First-principles data

According to DFT-PBEsol, Rh5Ni2 [I4/mmm] (at 8 GPa) has a near-Fermi-level density of states (DOS, window half-width ≈ 0.2 eV) of 1.514 states/eV per atom and a maximum site-projected spin moment of 0.000 Bohr magnetons.
According to DFT-HSE06, ZrGe2 [P6222] has a near-Fermi-level density of states (DOS, window half-width ≈ 0.2 eV) of 0.334 states/eV per atom, a shear modulus (VRH average) of 97.35 GPa, a Young's modulus (Voigt–Reuss–Hill average) of 231.6 GPa, a second-order elastic constant C11 of 259.4 GPa, a second-order elastic constant C12 of 48.40 GPa and a second-order elastic constant C13 of 43.18 GPa.
At the rev-vdW-DF2 level, Re₃S₄Se₂ [P3m1] shows a near-Fermi-level density of states (DOS, window half-width ≈ 0.2 eV) of 0.982 states/eV per atom.
At the DFT-HSE06 level, RuMo₂Ti₂ [I4/mmm] (uniaxial [100] strain of +2.4%) shows a near-Fermi-level density of states (DOS, window half-width ≈ 0.2 eV) of 0.376 states/eV per atom.